Simulation summary

LiPd3Al6 [No. 164]; r2SCAN; heat of formation: -0.65 eV/atom
In2MoS2 [No. 156]; r²SCAN+rVV10; heat of formation: -0.58 eV/atom
Sr2TiNbO5S [P4mm]; r2SCAN; heat of formation: -3.01 eV/atom
selenium dioxide [No. 19]; r2SCAN; heat of formation: -0.68 eV/atom [experiment: SeO2 (P42/mbc): formation enthalpy -225 kJ/mol (298 K)]
HgICl [Pmm2]; r²SCAN+D4; heat of formation: -0.55 eV/atom
Cs3K2AuSb2 [No. 194]; r²SCAN+rVV10; heat of formation: -0.60 eV/atom
Eu3MgSi2O8 [P-3]; r2SCAN; heat of formation: -3.19 eV/atom
Li2VO2N [Imm2]; r²SCAN+rVV10; heat of formation: -2.03 eV/atom
NaTa2O4N [Cmmm]; r²SCAN+rVV10; heat of formation: -2.56 eV/atom
thallium formate [No. 52]; r2SCAN; heat of formation: -0.94 eV/atom
RbPd4Si4 [No. 87]; r2SCAN; heat of formation: -0.50 eV/atom
AcCuO2 [No. 166]; r2SCAN; heat of formation: -2.46 eV/atom
LiMgIn4 [No. 123]; r2SCAN; heat of formation: -0.17 eV/atom
YMgAl [No. 189]; PBEsol; heat of formation: -0.33 eV/atom
TiOF2 [P-6m2]; r2SCAN; heat of formation: -3.53 eV/atom
layered perovskite strontium pyroniobate [No. 36]; LDA; heat of formation: -3.28 eV/atom
Cs2PbP2 [No. 72]; r2SCAN; heat of formation: -0.35 eV/atom
KHfS2 [No. 166]; PBE; heat of formation: -1.47 eV/atom
LiBeN [No. 14]; r2SCAN; heat of formation: -0.95 eV/atom
Sr4As2O [I4/mmm]; HSE06; heat of formation: -1.72 eV/atom
silver gallium sulfide [No. 21]; r2SCAN; heat of formation: -0.62 eV/atom [experiment: AgGaS2 (I-42d): formation enthalpy -302.8 kJ/mol (298 K, EMF)]
LiCuH2 [No. 166]; r2SCAN; heat of formation: -0.09 eV/atom
LiSr2CuH6 [No. 87], NSP calculation; r²SCAN+rVV10; heat of formation: -0.51 eV/atom
Ca2GaSiC6 [No. 160]; r2SCAN; heat of formation: -0.24 eV/atom